Calculated properties

alpha-aluminium oxide, V(O)-Ca(Al) associate, charge +2, spin 1/2, about C1 symmetry, nucleus: Ca with 8 O at 2.10 to 2.79 Å, part of the defect, 2.78 Å from the atom with the most spin; DD-PBE0 on HSE06 geometries; C_Q(⁴³Ca): -7.28 MHz; Voronoi atomic spin population ρ: 0.000 electrons
baddeleyite-type hafnium dioxide, N(O)-Ca(Hf) associate, charge 0, spin 1/2, on the O site with 3 Hf at a mean 2.08 Å, about C1 symmetry, nucleus: Ca with 6 O at 2.18 to 2.38 Å and 1 N at 2.43 Å, part of the defect, 2.43 Å from the atom with the most spin; r2SCAN on HSE06 geometries; C_Q(⁴³Ca): -3.91 MHz; Voronoi atomic spin population ρ: 0.027 electrons